DFT results

Calculations on Hf₂Ir₂CoNiAl₂ (space group P4̄m2) (+2% uniaxial strain along [100], other dimensions held) with DFT (PBEsol) yield a density of states within about 0.2 eV of the Fermi level of 0.496 states/eV per atom, a spin polarisation near the Fermi level of 20.48 %, a largest spin moment on one atom of 1.019 μB, an energy relative to the unstrained cell of 5.484 meV/atom and a uniaxial stress, positive in tension of 5.963 GPa.
With r2SCAN meta-GGA, we obtain for BaPtCdGa₂ (space group I4̄m2) (-1.5% uniaxial strain along [110]) a density of states within about 0.2 eV of the Fermi level of 0.617 states/eV per atom, an energy relative to the unstrained cell of 0.546 meV/atom and a uniaxial stress, positive in tension of -0.594 GPa.
With rev-vdW-DF2, we obtain for Nb (-1.6% biaxial strain in the (110) plane) a density of states within about 0.2 eV of the Fermi level of 1.564 states/eV per atom, a mean Fermi velocity of 5.433 10⁵ m/s, an energy relative to the unstrained cell of 4.695 meV/atom and a mean in-plane stress, positive in tension of -2.417 GPa.
With DFT-LDA, we obtain for Fe₂RuB₃ (space group R32) a density of states within about 0.2 eV of the Fermi level of 0.402 states/eV per atom.
With r2SCAN+SOC, we obtain for Nb₂V₂C₃N (space group R3̄m) a density of states within about 0.2 eV of the Fermi level of 0.383 states/eV per atom.
With HSE06 hybrid DFT, we obtain for Pb2TiBiSe6 (space group R-3) a density of states within about 0.2 eV of the Fermi level of 0.405 states/eV per atom.
With OFR2, we obtain for Ag₂Au₆GaSb (space group C2) a density of states within about 0.2 eV of the Fermi level of 0.287 states/eV per atom.
Calculations on MnFe5CoNi (space group Immm) (+3% biaxial strain in the (001) plane) with r2SCAN meta-GGA yield a density of states within about 0.2 eV of the Fermi level of 0.612 states/eV per atom, a spin polarisation near the Fermi level of -46.20 % and a largest spin moment on one atom of 2.883 μB.
Calculations on CdY₂Cu₂ (space group P4/mbm) with vdW-DF2 yield a density of states within about 0.2 eV of the Fermi level of 0.918 states/eV per atom.
Calculations on Mg4Au3In (space group P4/mmm) with HSE06 hybrid DFT yield a density of states within about 0.2 eV of the Fermi level of 0.259 states/eV per atom.
With r2SCAN meta-GGA, we obtain for Y₂FeMoCSi₂ (space group Cm) a density of states within about 0.2 eV of the Fermi level of 0.601 states/eV per atom.
Calculations on NbCoCu4 (space group F-43m) (+3% biaxial strain in the (001) plane) with r2SCAN meta-GGA (remark: doubtful: the average over energy may be far from the value at the Fermi level itself, and can even change the other way) yield a density of states within about 0.2 eV of the Fermi level of 0.377 states/eV per atom.
Calculations on CoPt₆Sn (space group P4/mmm) (+2% biaxial strain in the (001) plane) with PBEsol+SOC yield a density of states within about 0.2 eV of the Fermi level of 1.092 states/eV per atom, a largest spin moment on one atom of 2.129 μB and a largest orbital moment on one atom, in size of 0.069 μB.
Calculations on MgYAg₂ (space group P6₃/mmc) with DFT (PBEsol) yield a density of states within about 0.2 eV of the Fermi level of 0.720 states/eV per atom.
Calculations on Nb₂Mo₂CN₃ (space group P3m1) with r2SCAN meta-GGA yield a density of states within about 0.2 eV of the Fermi level of 0.366 states/eV per atom.
Calculations on rocksalt GaP (space group Fm3̄m) with LDA (VWN) yield a density of states within about 0.2 eV of the Fermi level of 0.534 states/eV per atom and a mean Fermi velocity of 8.363 10⁵ m/s.
With DFT (PBEsol), we obtain for FePt (space group R3̄m) a density of states within about 0.2 eV of the Fermi level of 0.764 states/eV per atom, a mean Fermi velocity of 4.432 10⁵ m/s, a spin polarisation near the Fermi level of -49.30 %, a largest spin moment on one atom of 2.828 μB and an orbital moment of the most magnetic element of 0.093 μB. In experiments on FePt (chemically ordered), the ordered moment is 2.8 μB (for Fe, neutron diffraction).
With DFT (PBEsol), we obtain for La₄Al₂O (space group I4/mmm) (+1.2% shear strain between [110] and [001]) a density of states within about 0.2 eV of the Fermi level of 0.961 states/eV per atom, an energy relative to the unstrained cell of 0.044 meV/atom and a shear stress of 0.036 GPa.
Calculations on Nb₂Pd₄InGa (space group Pmmm) (+2.25% shear strain between [001] and [100]) with r2SCAN meta-GGA yield a density of states within about 0.2 eV of the Fermi level of 0.612 states/eV per atom, an energy relative to the unstrained cell of 2.323 meV/atom and a shear stress of 2.049 GPa.
With DFT (PBEsol), we obtain for VSn2 (space group P6222) a density of states within about 0.2 eV of the Fermi level of 0.737 states/eV per atom, a spin polarisation near the Fermi level of 28.02 %, a largest spin moment on one atom of 0.435 μB and an energy relative to the P6422 structure of 0.00 meV/atom.
Calculations on Ru₃CoNiAl₅ (space group P4mm) with AM05 yield a density of states within about 0.2 eV of the Fermi level of 0.573 states/eV per atom.
Calculations on Pr₂ZrO₂ (space group I4/mmm) with PBEsol+U+SOC (remark: doubtful: the cells may be in different spin or electronic states, so their differences needn't come from the stated change) yield a density of states within about 0.2 eV of the Fermi level of 1.381 states/eV per atom.
With OFR2, we obtain for La2Pt2SiGe3 (space group Amm2) a density of states within about 0.2 eV of the Fermi level of 0.358 states/eV per atom.
Calculations on MoWCo₄Ni₂ (space group Cmmm) (+2.4% biaxial strain in the (010) plane) with r2SCAN meta-GGA yield a density of states within about 0.2 eV of the Fermi level of 1.112 states/eV per atom, an energy relative to the unstrained cell of 13.27 meV/atom and a mean in-plane stress, positive in tension of 7.158 GPa.
With DFT-LDA, we obtain for Au₄B (space group R3̄m) (-0.8% biaxial strain in the (0001) plane) a density of states within about 0.2 eV of the Fermi level of 0.348 states/eV per atom.
With rev-vdW-DF2, we obtain for hexagonal Ta₂N (space group P3̄1m) (+1.2% uniaxial strain along [1-100]) a density of states within about 0.2 eV of the Fermi level of 0.356 states/eV per atom.
With r2SCAN meta-GGA, we obtain for BaAuP (space group P6̄m2) (+1.5% uniaxial strain along [0001], other dimensions held) a density of states within about 0.2 eV of the Fermi level of 0.103 states/eV per atom, an energy relative to the unstrained cell of 1.486 meV/atom and a uniaxial stress, positive in tension of 1.414 GPa.
Calculations on Cr₂BiTe₆ (space group P3̄1m) with SCAN+rVV10 yield a density of states within about 0.2 eV of the Fermi level of 0.504 states/eV per atom, a spin polarisation near the Fermi level of 10.95 % and a largest spin moment on one atom of 3.035 μB.
Calculations on Ti₃MoCo₄ (space group R3̄m) with BEEF-vdW yield a density of states within about 0.2 eV of the Fermi level of 0.755 states/eV per atom, a spin polarisation near the Fermi level of 41.72 % and a largest spin moment on one atom of 1.330 μB.
With DFT (PBEsol), we obtain for CaCu5-type YCo₅ (+1% uniaxial strain along [11-20]) a density of states within about 0.2 eV of the Fermi level of 1.522 states/eV per atom, a spin polarisation near the Fermi level of -78.30 %, a largest spin moment on one atom of 1.575 μB, an energy relative to the unstrained cell of 0.607 meV/atom and a uniaxial stress, positive in tension of 1.508 GPa. Measurements on unstrained YCo5 (CaCu5 type, P6/mmm) find an ordered moment of 1.77 μB (for Co, 2c site, neutron diffraction).
Calculations on ordered LuIn₀.₅Ga₀.₅ (space group P4/mmm) with DFT (PBEsol) (remark: doubtful) yield a density of states within about 0.2 eV of the Fermi level of 0.584 states/eV per atom and a mean Fermi velocity of 4.397 10⁵ m/s.
Calculations on full-Heusler ZrCo2Ga (space group Fm-3m) (+2% biaxial strain in the (001) plane, other dimensions held) with DFT (PBEsol) yield a density of states within about 0.2 eV of the Fermi level of 0.468 states/eV per atom, a mean Fermi velocity of 3.018 10⁵ m/s, a spin polarisation near the Fermi level of 69.19 %, a largest spin moment on one atom of 0.583 μB, a magnetocrystalline anisotropy (positive for an easy axis) of 0.002 meV/atom and a magnetocrystalline anisotropy per volume (positive for an easy axis) of 0.025 MJ/m³.